Calculated properties

## tetragonal FePd$_{12}$Sb$_3$ in P4/mmm
r2SCAN results
V/N: 15.8 Å3/atom